With WC, we obtain for kesterite SnZnAgCuS4 (remark: doubtful: it includes the strain energy of another functional's geometry) an excess enthalpy over a mechanical mixture of I-4 Cu2ZnSnS4 and I-4 Ag2ZnSnS4 of 8.609 meV/atom.